First-principles data

Task: estimate the DFT (r2SCAN) result for Mg5Ga3 (P-31m, no. 162).
Answer: width of the photon-energy range with indefinite permittivity 0.00 eV, CIELAB chroma 0.00, lightness L* 93, CIE a* 0.00, CIELAB yellow-blue coordinate b* 0.00 and smallest principal plasma frequency ħω_p 5.66 eV